First-principles data

* ZnMoO4·H2O [C2/c]: r²SCAN shifted to the HSE06 gap n(0) 1.87, ion-clamped dielectric constant 3.49, refractive index at 589 nm 1.91, birefringence in the long-wavelength limit 0.089, double refraction for 589 nm light 0.093, Abbe coefficient 31
* ScPd8Al2 [Immm]: r2SCAN absorption cross section per particle volume (C_abs/V) for a small sphere immersed in water, 400 to 700 nm 15 μm²/μm³, absorption cross section per particle volume (C_abs/V) for a small sphere immersed in water, 700 to 1350 nm 5.0 μm²/μm³
* FePt12Zn3 [P4/mmm]: r2SCAN elastic constant C11 314 GPa, elastic constant C12 197 GPa, elastic constant C13 203 GPa, elastic constant C33 310 GPa, elastic constant C44 103 GPa, elastic constant C66 102 GPa
* 2H-NbS2: r²SCAN+rVV10 energy separation to the next valence band of the same spin 0.00 eV
* LaAgZn [Imm2]: r2SCAN CIE 1976 lightness 84, color coordinate a* -1, CIE b* 10, chroma in the CIE L*a*b* colour space 10
* GaPSbSr2 [P21/m]: r²SCAN+rVV10 interband contribution to ε_2 at 0.5 eV 2.1, interband contribution to ε_2 at 0.75 eV 2.2, interband contribution to ε_2 at 1 eV 4.0, interband contribution to ε_2 at 1.25 eV 5.8, interband contribution to ε_2 at 1.5 eV 5.0, interband contribution to ε_2 at 2 eV 6.9
* Al3GeSr [I4mm]: r2SCAN shear modulus 20.4 GPa, Young's modulus E 54.6 GPa, Poisson ratio 0.34, density ρ 3.69 g/cm3, hydrostatic bulk modulus 55.8 GPa, elastic anisotropy index Aᵁ 1.8
* Ag3Mn4O12Zr [Im-3]: r²SCAN+U 2p-projected electron count per O site in the occupied bands 5.0, DOS-weighted average of E − E_F over occupied O 2p states -4.19 eV